Simulation summary

When a surface Mo atom (bonded to 2 O and 10 Mo, and to F of the adsorbate; 1.1 Å below the adsorbate-free surface's top heavy atom; one of 3 alike) beside reacted SF6 (split into F3S (on O) and 3 × F (on Mo)) on Mo(110), with half a layer of O in threefold hollows (2×1) (coverage 0.89 per nm²) is calculated with RPBE ΔSCF on r²SCAN+rVV10 geometries (remark: its lab check passed, but had no case like this; other products may be lower), the Mo 3d5/2 BE (vs. E<sub>F</sub>, one-point calibration to experiment) is 228.42 eV and the Mo 3d5/2 binding energy shift relative to the substrate peak is 0.52 eV.